aqueous silicon–silicon bond oxidation in the SiH2(OH)–SiH(SiH3)2 cluster model of Si with peracetic acid as the oxidizer, 3 additional explicit water molecules, 1 M etchant, stepwise oxidation by ωB97M-V/SMD//B3LYP-D4 (remark: this method missed its lab check) -> electronic energy of the entrance-channel complex relative to the separated-reactant asymptote -39.2 kJ/mol, ΔE_elec of TS1 (Si–O formation, H transfer) vs. separated reactants 4.2 kJ/mol, E_el(INT1, adduct) − E_el(separated reactants) -3.1 kJ/mol, second-step (H transfer) transition-state electronic energy relative to the reactants at infinite separation 11.1 kJ/mol, ΔE_elec of INT2 (adduct) vs. separated reactants -31.6 kJ/mol, electronic energy of the third transition state relative to the separated reactants (Si-O forms, Si-Si breaks, O-O breaks and 2 H transfers) 27.4 kJ/mol
SiO2 on the polar faces of GaN, N atom (bonded to 4 Ga at 1.90 to 2.01 Å; 5.2 Å from the defect's centre; 0.7 Å into the GaN from the interface at the N face (000-1) of GaN) at an N vacancy (charge -1; 5.9 Å into the GaN from the interface at the N face (000-1) of GaN) in a stack by HSE06 ΔSCF (remark: atoms' shifts narrowly missed their lab check; one small model of the interface) -> N 1s BE shift vs. the same atom without the defect -0.35 eV
gas-phase dissociative electron attachment e⁻ + GeH3(NEt2) → GeH2(NEt2) + H⁻ by ωB97M-V//ωB97X-D3(BJ) (remark: not checked against measurements) -> 0 K thermochemical threshold energy 2.56 eV
amorphous Al2O3 surface with an OH density of 7.2 nm⁻², Mo(CO)6 adsorbed on a full inhibitor layer of 2,2,6,6-tetramethyl-3,5-heptanedione (enol) (bound by Hthd + OH* → C11H19O2* + H2O; 1.8 per nm²), less one molecule per cell,, lateral cell area: 1.11 nm² by transition-state theory on r2SCAN+rVV10 (remark: not checked against measurements; one patch of a glass that a learned potential made; the slab has a lower form; with estimated vibrations) -> E_a(molecular desorption, 250 °C) in the Arrhenius rate law 0.64 eV, log10 of the prefactor of molecular desorption in s⁻¹ at 250 °C 16.4, log10 of the molecular desorption rate constant in s⁻¹ at 150 °C 8.8, log10 of the molecular desorption rate constant in s⁻¹ at 250 °C 10.3, log10 of the molecular desorption rate constant in s⁻¹ at 350 °C 11.3